First-principles data

HSE06 run on ScPd2Sb in I4/mmm finished: mean density of states in a window of roughly ±0.2 eV centred on EF = 0.132 states/eV per atom
r2SCAN+SOC run on Fe5Sn in P-3m1 finished: mean density of states in a window of roughly ±0.2 eV centred on EF = 0.509 states/eV per atom, maximum local spin moment = 2.834 Bohr magnetons, highest atom-resolved orbital moment mL in absolute value = 0.074 Bohr magnetons
HSE06 run on mercuric cyanamide (HgCN₂) in P2₁/c, No. 14, -1.5% biaxial strain parallel to (010) finished: calculated band gap = 3.15 eV
WC run on Li₂InBS₄ in I4̄, No. 82 finished: minimum optical phonon frequency ω_min at the Γ point (imaginary modes negative) = 105.3 cm⁻¹